{"formula": "NaTl3Ce2Se6", "sg": "C2/m, no. 12", "xc": "r2SCAN+rVV10", "Se 4p electron count per atom (filled states)": 4.5, "occupied Se 4p band center relative to the valence band maximum [eV]": -1.79}
{"formula": "CeMgPd5P2", "sg": "P4/mmm, no. 123", "xc": "r²SCAN", "P 3p electron count per atom (filled states)": 3.5, "centroid of the occupied P 3p PDOS (EF = 0) [eV]": -4.87}
{"formula": "Y5Se7", "sg": "C2/m, no. 12", "xc": "r2SCAN+rVV10", "Y 4d electron count per atom (filled states)": 1.8, "Se 4p electron count per atom (filled states)": 4.7, "centroid of the occupied Se 4p PDOS (EF = 0) [eV]": -4.19}
{"formula": "CeNiP2", "sg": "I-4m2", "xc": "r²SCAN", "Ce 5d electron count per atom (filled states)": 2.5, "Ce 4f electron count per atom (filled states)": 1.1, "centroid of the occupied Ce 4f PDOS (EF = 0) [eV]": -0.92, "Ni 3d electron count per atom (filled states)": 8.8, "centroid of the occupied Ni 3d PDOS (EF = 0) [eV]": -2.46, "P 3p electron count per atom (filled states)": 3.5}
{"formula": "Ti4Cr9", "sg": "R-3m", "xc": "r²SCAN", "Ti 3d electron count per atom (filled states)": 2.8, "centroid of the occupied Ti 3d PDOS (EF = 0) [eV]": -1.50, "Cr 3d electron count per atom (filled states)": 5.2, "centroid of the occupied Cr 3d PDOS (EF = 0) [eV]": -1.75}
{"formula": "Tl3CeI7", "sg": "Cm, no. 8", "xc": "r2SCAN+rVV10", "Tl 6s electron count per atom (filled states)": 2.0, "occupied Tl 6s band center relative to the valence band maximum [eV]": -4.18, "Tl 6p electron count per atom (filled states)": 1.0, "Ce 5d electron count per atom (filled states)": 2.0, "Ce 4f electron count per atom (filled states)": 1.1, "occupied Ce 4f band center relative to the valence band maximum [eV]": -1.02}
{"formula": "Au2SbTe2", "sg": "P-3m1, no. 164", "xc": "r2SCAN+rVV10", "Au 5d electron count per atom (filled states)": 9.6, "centroid of the occupied Au 5d PDOS (EF = 0) [eV]": -4.85, "Sb 5s electron count per atom (filled states)": 1.9, "centroid of the occupied Sb 5s PDOS (EF = 0) [eV]": -9.20, "Sb 5p electron count per atom (filled states)": 3.3, "centroid of the occupied Sb 5p PDOS (EF = 0) [eV]": -3.44}
{"formula": "Ti3AlO", "sg": "Cmcm", "xc": "r²SCAN", "Ti 3d electron count per atom (filled states)": 2.9, "centroid of the occupied Ti 3d PDOS (EF = 0) [eV]": -1.70, "Al 3p electron count per atom (filled states)": 2.5, "centroid of the occupied Al 3p PDOS (EF = 0) [eV]": -2.57, "O 2p electron count per atom (filled states)": 4.9, "centroid of the occupied O 2p PDOS (EF = 0) [eV]": -7.62}
{"formula": "Zr2AlSi", "sg": "Pmmn, no. 59", "xc": "r²SCAN", "Zr 4d electron count per atom (filled states)": 3.2, "centroid of the occupied Zr 4d PDOS (EF = 0) [eV]": -1.72, "Al 3p electron count per atom (filled states)": 2.3, "centroid of the occupied Al 3p PDOS (EF = 0) [eV]": -2.63, "Si 3p electron count per atom (filled states)": 3.0, "centroid of the occupied Si 3p PDOS (EF = 0) [eV]": -3.10}
{"formula": "ordered Mg2In0.5Ga0.5", "sg": "P4/mmm, no. 123", "xc": "r²SCAN", "Ga 4p electron count per atom (filled states)": 3.9, "centroid of the occupied Ga 4p PDOS (EF = 0) [eV]": -1.80}
{"formula": "Sr2NiCuSb2", "sg": "P-6m2, no. 187", "xc": "r2SCAN+rVV10", "Ni 3d electron count per atom (filled states)": 9.1, "centroid of the occupied Ni 3d PDOS (EF = 0) [eV]": -1.04, "Cu 3d electron count per atom (filled states)": 9.8, "centroid of the occupied Cu 3d PDOS (EF = 0) [eV]": -2.93, "Sb 5s electron count per atom (filled states)": 1.7, "centroid of the occupied Sb 5s PDOS (EF = 0) [eV]": -9.42}
{"formula": "C28H32Cl2MnN8O2", "sg": "P-1", "xc": "r2SCAN+rVV10", "C 2p electron count per atom (filled states)": 2.7, "occupied C 2p band center relative to the valence band maximum [eV]": -6.34, "O 2p electron count per atom (filled states)": 5.1, "occupied O 2p band center relative to the valence band maximum [eV]": -5.94, "Cl 3p electron count per atom (filled states)": 5.7, "occupied Cl 3p band center relative to the valence band maximum [eV]": -2.29}